Computed values

According to harmonic transition-state theory on r2SCAN+rVV10//rev-vdW-DF2, the reaction H2O* → OH* + H* on Ru(10-15) precovered with 1.2 DMBD per nm² (1.69 nm² cell, dmbd: 2,3-dimethylbutadiene) (remark: the same calculation in rev-vdW-DF2 missed its lab check on clean surfaces' barriers) has a log10 k_fwd (s⁻¹) at 200 °C of 9.3, a log10 k_fwd (s⁻¹) at 300 °C of 9.9, a log10 k_fwd (s⁻¹) at 400 °C of 10.3 and a 300 °C reverse rate constant per site at unit coverages, log10(k/s⁻¹) of 0.3.